Calculated properties

Crystal	Symmetry	System	Method	Remark	Result
Ba1 Cl1 Sb1 Sr1	R3m, No. 160	-	HSE06 hybrid DFT	-	computed VBM–CBM gap 1.65 eV
laurionite-type BaHOCl	-	neutral Cl vacancy (V_Cl), 32-atom supercell	GW (G0W0@HSE06)	-	computed max. energy gap near E_F 4.164 eV; computed ε(lowest unoccupied) − ε(highest occupied) 2.407 eV
Hf1 Li2 Pb2 Rh2 Ti1	P-4m2, No. 115	-	MACE-MPA-0+D3(BJ) (machine-learned potential)	-	volume 16.2 Å³/atom
pašavaite (Pd3Pb2Te2)	-	neutral Pd vacancy (V_Pd) (9-fold site), 28-atom supercell	r2SCAN meta-GGA	-	average outward relaxation of the first-neighbor shell around the defect -0.063 angstrom; largest displacement of a host atom 0.157 angstrom
Cl5 Fr2 Mo1 O1	I4mm, No. 107	neutral interstitial Cl (Cl_i), 36-atom supercell	DFT (PBEsol)	doubtful	total magnetization of the cell 3 μB
Cl3 Fr1 Tl1(110) surface	Fm-3m, No. 225	film thickness 15.6 Å	HSE06 hybrid DFT	-	mean nearest-neighbour (NN) spacing 2.851 angstrom; slab thickness between the outermost nuclei 14.95 angstrom; shortest interatomic distance 2.502 angstrom
Ag1 Cl6 K1 Os1	P312, No. 149	I at the Cl position (I_Cl), 1 of 18 replaced	HSE06 hybrid DFT	-	computed ε(lowest unoccupied) − ε(highest occupied) 1.393 eV; total magnetization of the cell 6 μB; largest local spin magnetic moment μ_spin 1.379 μB
Rh3CuZn2	-	(010) film, about 13 Å thick ({110} on the underlying cubic axes), with Ag for the outermost Cu	HSE06 hybrid DFT	-	average DOS within approximately ±0.2 eV of the Fermi level 0.609 states/eV per atom
Mg1 N2 Zr1	-	(001)-oriented slab, t_film ≈ 11 Å, surface ∥ parent {11-20}_hex, Cd replacing the outermost Mg	HSEsol	-	electron affinity χ 2.16 eV
Ti2W	P-3m1	Ta substituting for Ti, 1 in 36	HSE06 hybrid DFT	doubtful: the cell isn't fully relaxed	substitution energy -0.29 eV
Ir2 Ta1 Zr1	P4/mmm, No. 123	-	r2SCAN meta-GGA	-	volume 16.8 Å³/atom
Mg1 Ni5 P2	Immm, No. 71	-	DFT (PBEsol)	-	Debye characteristic temperature from elastic data 462.6 K
gamma-Ba4Ta2O9	P63/m, No. 176	-	HSE06 hybrid DFT	-	computed max. energy gap near E_F 5.614 eV; computed ε(lowest unoccupied) − ε(highest occupied) 5.614 eV
Ba1 Cu2 Hf1 Se4	I222, No. 23	-	PET-OMat-S (machine-learned potential)	without LO-TO splitting	maximum zone-center phonon frequency (no LO-TO splitting) 272 cm-1
Pt1 Se2 Te2 Zr1	P3m1, No. 156	Bi at the Se position (Bi_Se) (next to 3 Zr), 1 of 8 replaced	mBEEF	-	average DOS within approximately ±0.4 eV of the Fermi level 0.220 states/eV per atom
Au7 In3	P-3c1, No. 165	Pd at the Au position (Pd_Au) (next to 7 Au and 3 In), 1 of 42 replaced	r2SCAN meta-GGA	-	unit-cell parameter a 12.41 angstrom; c 8.608 angstrom; doped-site bond distance d_avg, averaged over the 10 nearest neighbours 2.877 angstrom; atomic volume change ΔΩ/Ω_0 -0.230 %
YZrP2	R-3m	(10-10) surface, 11.0 Å film	r2SCAN meta-GGA	-	mean nearest-neighbour (NN) spacing 2.612 angstrom; slab thickness between the outermost nuclei 9.978 angstrom; shortest interatomic distance 2.447 angstrom
Ni1 O1 Zr3	Cmcm, No. 63	Si at the Ni position (Si_Ni), 1 of 6 replaced	DFT (PBEsol)	-	substitution energy -0.64 eV
Br4 Cl2 Se1 Tl2	I4/m, No. 87	-	HSE06 hybrid DFT	-	computed max. energy gap near E_F 2.433 eV; computed ε(lowest unoccupied) − ε(highest occupied) 2.433 eV
Pd6 S1	P-31c, No. 163	neutral Pd antisite on the S site (Pd_S), 42-atom supercell, Pd-rich conditions	r2SCAN meta-GGA	-	formation enthalpy 2.99 eV
Ca1 Cu4 La2 Si4	Immm, No. 71	neutral Cu antisite on the Si site (Cu_Si) (3-fold site), 33-atom host supercell, chemical potentials taken from the elemental phases	r2SCAN+SOC	doubtful: it includes the strain energy of another functional's geometry	formation enthalpy 1.44 eV
Al2 Ni1 Pd6	Fmmm, No. 69	-	SOGGA	-	average DOS within approximately ±0.2 eV of the Fermi level 0.614 states/eV per atom
InGeO3	P-31m	(10-10) surface, 4.6 Å film	DFT-LDA	doubtful: it includes the strain energy of another functional's geometry	E_surf 1.26 J/m^2
Bi2 Ga2 Sb2 Te9	C2/m, No. 12	-	r2SCAN+rVV10	-	formation energy -0.19 eV/atom
Ca2PbI6	P-31m	-	HSE03	-	computed max. energy gap near E_F 3.986 eV; computed ε(lowest unoccupied) − ε(highest occupied) 3.986 eV
Mo6 Pd1 Rh11 Zr18	P-31m, No. 162	-	HSE06 hybrid DFT	-	average DOS within approximately ±0.4 eV of the Fermi level 0.432 states/eV per atom
O16 Pd1 Si7	P1, No. 1	far configuration	MGGAC	-	total magnetization of the cell 3.983 μB; largest local spin magnetic moment μ_spin 0.941 μB
Nb1 Se5	Cmcm, No. 63	2D form, 3-layer-thick film	r2SCAN+D3(BJ)	doubtful	work function Φ 4.37 eV
C1 N5 Nb6	P-6m2, No. 187	P at the N position (P_N) (site 2 of 3), 1 of 20 replaced	r2SCAN meta-GGA	-	average DOS within approximately ±0.4 eV of the Fermi level 0.287 states/eV per atom
enargite Cu3AsS4	-	Ti at the As position (Ti_As), 1 of 4 replaced	SevenNet-l3i5+D3(BJ) (machine-learned potential)	-	substitution energy -3.28 eV
Ta3W2Mo2P7	P3m1	Ti substituting for W (site 1 of 2), 1 in 6	HSE06 hybrid DFT	-	average DOS within approximately ±0.4 eV of the Fermi level 0.297 states/eV per atom
Al5 Ni1 Sc1	P4/mmm, No. 123	-	HSE06 hybrid DFT	-	average DOS within approximately ±0.4 eV of the Fermi level 0.230 states/eV per atom